DFT results

Crystal & Symmetry & Case & Functional & Remark & Result \\
\hline
orthorhombic WTaO₄ & Cmmm & (1 0 0) surface, film thickness 10.5 Å & DFT (PBE) & doubtful & density of states within about 0.2 eV of the Fermi level 0.467 states/eV per atom \\
silver subfluoride (Ag₂F) & - & (10-10) surface, film thickness 12.7 Å & DFT (PBEsol) & - & density of states within about 0.2 eV of the Fermi level 0.112 states/eV per atom \\
RuPt & P-6m2 & (11-20) surface, 9.6 Å film & DFT (PBEsol) & - & density of states within about 0.2 eV of the Fermi level 1.521 states/eV per atom \\
vulcanite CuTe & Pmmn & - & r2SCAN meta-GGA & - & density of states within about 0.2 eV of the Fermi level 0.376 states/eV per atom; mean Fermi velocity 6.907 10⁵ m/s \\
monoclinic VBiSe₄ & P2/m & nanosheet, number of layers: 2 & DFT-LDA & doubtful: the cells may differ in a second way, such as a distortion that only some of them made, so their differences needn't come from the stated change & density of states within about 0.2 eV of the Fermi level 0.350 states/eV per atom \\
tetragonal Al₂CuIr & P4/mmm & - & DFT (PBE) & - & density of states within about 0.2 eV of the Fermi level 0.267 states/eV per atom; mean Fermi velocity 7.147 10⁵ m/s \\
monoclinic NiCoGeSi & P2₁ & (1 0 0) surface, film thickness 13.5 Å & r2SCAN meta-GGA & - & density of states within about 0.2 eV of the Fermi level 0.505 states/eV per atom \\
orthorhombic Ni₂GeSi & Pmn2₁ & (0 1 0) surface, film thickness 5.4 Å & DFT-LDA & - & density of states within about 0.2 eV of the Fermi level 0.797 states/eV per atom \\
tetragonal Ga₂In₂K & I4/mmm & - & r2SCAN meta-GGA & - & density of states within about 0.2 eV of the Fermi level 0.246 states/eV per atom \\
trigonal ZrTe₂ & P-3m1 & nanosheet, 1-layer & DFT-LDA & - & density of states within about 0.2 eV of the Fermi level 0.338 states/eV per atom \\
Fe3NiSi2 & Amm2 & (010) surface, 3.9 Å film & DFT (PBEsol) & - & density of states within about 0.2 eV of the Fermi level 0.654 states/eV per atom; spin polarisation near the Fermi level -22.13 %; largest spin moment on one atom 2.048 μB \\
tetragonal Pt₂ThSi₂ & P4/nmm & (1 0 0) surface, film thickness 8.5 Å & r2SCAN+SOC & - & density of states within about 0.2 eV of the Fermi level 0.530 states/eV per atom \\